Simulation summary

crystal & symmetry & method & mixing energy relative to K$_{4}$HClBr$_{2}$ and Rb$_{4}$HClBr$_{2}$ in the P2/m structure [meV per atom] \\
\hline
RbK7H2Cl2Br4 & Cm & r²SCAN & 3.379 \\